Calculated properties

Zn2 cluster adsorbed on clean RuAl(110), adsorption only, no surface reaction by RPBE (remark: the same calculation in r2SCAN+rVV10 missed its lab check) -> energy of the heaped or upright form less the flat-lying form 1.07 eV
gas-phase ligand metathesis Sb(N(CH3)2)3 + SiH2Cl2 ⟶ Sb(N(CH3)2)2Cl + SiH2ClN(CH3)2 by transition-state theory with Eckart tunneling on ωB97M-V//ωB97X-D3(BJ) (remark: not checked against measurements; part of the path wasn't followed, so the barrier may be higher; a lower saddle may exist; overstated, as the saddle lies below the reactants) -> log10 of the reaction probability per collision (100 °C, high-pressure limit) -8.6, log10 of the reaction probability per collision (200 °C, high-pressure limit) -8.3, log10 of the reaction probability per collision (300 °C, high-pressure limit) -8.0, log10 of the reaction probability per collision (400 °C, high-pressure limit) -7.8
gaseous OsO3, name: osmium trioxide by G0W0@ωB97X-D3(BJ)//ωB97X-D3(BJ) (remark: not checked against measurements) -> binding energy of occupied level 7 (counted from the highest, with levels of like energy grouped) 30.3 eV, binding energy of occupied level 8 (counted from the highest, with levels of like energy grouped) 31.3 eV
Ga7AlAs8 (F-43m), Sr on Al's site, an ordered alloy by DD-RSH-CAM (remark: may be too deep; this method missed its lab check on levels) -> zero phonon line (electron capture at charge 0) 1.22 eV, relaxation energy (electron capture at charge 0) 0.25 eV, mean phonon energy (electron capture at charge 0) 17 meV, lower bound on the Huang Rhys factor (electron capture at charge 0) 14.3, classical barrier to nonradiative capture (electron capture at charge 0) 0.96 eV, emission peak if radiative (electron capture at charge 0) 0.97 eV
PH3 adsorbate on the clean (100) surface of nickel, coverage 1.04 per nm², reacted: split into P (on Ni) and 3 × H (on Ni), 3 P-H bonds opened by r²SCAN+rVV10 (remark: this method missed its lab check; other products may be lower) -> reactive adsorption energy from the gas (negative if exothermic) -3.99 eV
the reaction HCOOH* → HCOO* + H* on Ru(0001) precovered with 1.3 dmbd per nm², 1.59 nm² cell, dmbd: 2,3-dimethylbutadiene by harmonic transition-state theory on RPBE//rev-vdW-DF2 -> log10 of the forward rate constant in s⁻¹ (200 °C) 11.4, log10 of the forward rate constant in s⁻¹ (300 °C) 11.7, log10 of the forward rate constant in s⁻¹ (400 °C) 12.0, log10 of the backward rate constant in s⁻¹ (300 °C, per site at unit coverages) 4.0
GaAl3P4 (P-43m), Sr on Ga's site, an ordered alloy, with the pure elements as reservoirs by DFT-HSE06 (remark: not checked against measurements) -> formation energy with Fermi level in mid gap 1.44 eV, most stable charge with Fermi level in mid gap -1 e, formation energy with Fermi level at valence band top (charge +1) 1.82 eV, formation energy with Fermi level at valence band top (charge 0) 1.94 eV, formation energy with Fermi level at valence band top (charge -1) 2.59 eV
amorphous LaAlO3, one N2 molecule, at one cell's bottleneck, in a ring of 2 Al, 2 La and 4 O atoms, centred 1.54 Å from the nearest atom of the undisturbed glass, closest contact N to O 2.32 Å by r²SCAN+rVV10 (remark: not checked against measurements; a learned potential made the glass; bonds of the glass change; a lower path may be missing) -> barrier to permeation (highest point of the easiest path through the glass, relative to the free gas) 3.11 eV, barrier to diffusion (highest point of the easiest path through the glass, relative to the lowest site) 2.50 eV, zero-point correction to the barrier to permeation 0.06 eV
SiOCN (amorphous, 11 at% H, model formula Si40O40N18C10H14), reaction Si-O + H2S → Si-SH + H-O of one molecule with one Si-O bond, Si–O scission at a site chosen as representative, 1.66 Å bond, target Si bound to 2 O, 1 N and 1 C, leaving-group O shared by 2 Si with a bridging angle of 120° by transition-state theory on r²SCAN+rVV10 (remark: not checked against measurements; the glass is a bond-switching model; rough, as the saddle's unstable mode wasn't resolved; the attacked bond doesn't fully break; no tunnelling or back reaction) -> log10 of the prefactor in s⁻¹ (including the zero-point term, 900 °C) 12.3
C (Fd-3m), N_C-Al_C complex, charge -1, spin 1/2, about Cs symmetry, nucleus: C with 4 C at 1.53 to 1.55 Å, 2.35 Å from the atom with the most spin, mean of 2 alike by r²SCAN on HSE06 geometries -> net spin on the atom (in its Voronoi cell) 0.031 electrons
monoclinic ZrO2, Ga_Zr-Ga_Zr complex, charge state 0 by DFT-r2SCAN -> Bader charge of O (one atom 0.7 Å from the defect's centre) -0.69 e, Bader charge of O (one atom 1.2 Å from the defect's centre) -0.76 e, Bader charge of O (one atom 2.4 Å from the defect's centre) -1.30 e, Bader charge of O (one atom 2.5 Å from the defect's centre) -1.35 e, Bader charge of O (mean over 2 atoms 3.0 Å from the defect's centre) -1.31 e, Bader charge of O (mean over 2 atoms 3.1 Å from the defect's centre) -1.32 e
hexagonal La2O3 (P-3m1), Va_La-Zr_La complex, charge state -2 by DFT-r2SCAN (remark: such values missed their lab check) -> initial-state O 1s binding-energy shift from the perfect crystal (one atom 1.4 Å from the defect's centre) -0.12 eV, initial-state O 1s binding-energy shift from the perfect crystal (one atom 1.9 Å from the defect's centre) -0.23 eV, initial-state O 1s binding-energy shift from the perfect crystal (one atom 3.0 Å from the defect's centre) 0.04 eV, initial-state O 1s binding-energy shift from the perfect crystal (one atom 3.1 Å from the defect's centre, the lower in value of 2 sorts there) -0.48 eV, initial-state O 1s binding-energy shift from the perfect crystal (one atom 3.1 Å from the defect's centre, the higher in value of 2 sorts there) 0.06 eV, initial-state O 1s binding-energy shift from the perfect crystal (one atom 3.6 Å from the defect's centre) -0.45 eV
Sn_i in amorphous Ta3N5, q = +4, mean over supercells by HSE06 on r²SCAN geometries (remark: not checked against measurements; a learned potential made the glass) -> barrier to migrate 10 Å from its lowest site 5.20 eV
amorphous In-Ga-Zn-O (In:Ga:Zn = 2:1:2), In atom (bonded to 5 O; to 4 O without the defect; 2.66 Å from the defect) at interstitial H (charge +1; as a hydroxyl; nearest metals Zn at 2.4 Å, In at 2.7 Å, In at 2.7 Å, In at 2.8 Å and Zn at 2.9 Å) by LAK on r²SCAN geometries (remark: such values missed their lab check, which had only other elements; a learned potential made the glass) -> quadrupole coupling C_Q of ¹¹⁵In 85 MHz
low quartz (SiO2), Va_O-C_O complex, N↑ − N↓ equivalent to 0 μB at q = +2 and 1 μB at q = +1 by DFT-r2SCAN (remark: an unsure charge correction) -> mass-weighted displacement ΔQ between the charge states (+2/+1) 2.44 amu^½ Å, largest displacement of an atom between the charge states (+2/+1) 0.23 Å
alpha-Al₂O₃, Bi-for-Al substitution, charge -1, spin 1/2, about C3 symmetry, nucleus: Bi with 3 O at 2.14 Å, part of the defect and with the most spin by r²SCAN on HSE06 geometries -> net spin on the atom (in its Voronoi cell) 0.489 electrons